ordered CdS₀.₂Te₀.₈ (C2/m, no. 12) was studied in PET-MAD-S 1.6 (machine-learned potential), where its formation energy per atom equals -0.47 eV/atom.
HfPd₄In₃ (R3̄m, no. 166) was studied in DFT-r2SCAN, where its formation energy per atom equals -0.63 eV/atom.
TiMn2Cd (P4/mmm) was studied in MACE-MPA-0 (machine-learned potential), where its formation energy per atom equals 0.13 eV/atom.
Nb₄CrOsB₄ (P4/m, no. 83) was studied in rev-vdW-DF2, where its formation energy per atom equals -0.65 eV/atom.